DFT-PBE gives v(N)× (site 2 of 8) in Ge3Si3N8 in Cc, #9 (supercell size: 28 atoms) a calculated maximum gap around the Fermi energy of 1.250 eV and a calculated energy gap between occupied and unoccupied states of 0.232 eV.